First-principles data

The reaction Ti-O + H2 → Ti-H + H-O of one molecule with one Ti-O bond in a-SrTiO₃ (typical 1.99 Å Ti–O bond, attacked Ti bonded to 5 O, leaving O to 2 Ti and 2 Sr at angles 86°, 97°, 101° to the bond, in the product) was studied in r2SCAN+rVV10 (remark: a learned potential made the glass; other bonds change too; reducing the cations instead may be far more favourable), where its Bader effective charge of the Ti being attacked equals 2.17 e, its Bader charge q(O) of the leaving atom equals -1.34 e, its partial charge (Bader) on the attacking H of the molecule equals -0.58 e and its AIM charge on the hydrogen atom being transferred equals 0.62 e.